Calculated properties

According to LAK on r²SCAN geometries, an O atom (bonded to 2 Ga and 1 Zn; 2.93 Å from the defect) at an O vacancy holding one H (charge +1; as H on metal; the missing O was bonded to 2 In and 1 Ga; nearest metals Ga at 1.8 Å, In at 2.3 Å, In at 2.7 Å, Zn at 3.2 Å and In at 3.5 Å) in reduced-density amorphous InGaZnO<sub>4</sub> (ρ = 4.75 g cm⁻³) (remark: such values missed their lab check; a learned potential made the glass; the sign means little, as η is near 1) has a ¹⁷O C_Q of -5.05 MHz.